Calculated properties

Formula  Symmetry  Case  Functional  Remark  Result
CaMgGeSe3  P-6, hexagonal  -  PET-OMat-S (machine-learned potential)  -  atomic volume 26.3 Å³ per atom
W4SeTe7  P3m1  -  DFT (LDA)  -  calculated lowest direct bandgap 0.659 eV
Ge2Bi2Te5  Cm, monoclinic  -1% biaxial strain parallel to (100)  DFT-PBE  doubtful: the gap is so narrow that the bands may be inverted  hole effective mass (harmonic mean over directions) 0.253 m0
Co3LaB  Pm-3m, cubic  -  MACE-MPA-0 (machine-learned potential)  -  bulk elastic modulus 145 GPa
PZT 50/50  I4mm, tetragonal  -2.4% biaxial strain parallel to (001)  DFT-PBEsol  -  hole effective mass (harmonic mean over directions) 0.481 m0; E_strain 9.374 meV/atom; ⟨σ∥⟩ (tension positive) -3.968 GPa
silver chromite  C2/m, monoclinic  -1.5% biaxial strain parallel to (010)  DFT-PBEsol  -  magnetization M 0.00 Bohr magnetons per atom
CrMoN2  Cm  -  DFT-PBEsol  -  cell parameter a 3.879 angstrom; b lattice parameter 3.878 angstrom; unit-cell parameter c 5.806 angstrom; calculated density 7.089 g cm⁻³; mean distance to the closest neighbouring atom 1.998 angstrom; ∠(a, c) of the conventional cell 109.3 degrees
SiGeO4  P1, triclinic  -  DFT (r2SCAN)  -  electron band mass 0.58 m0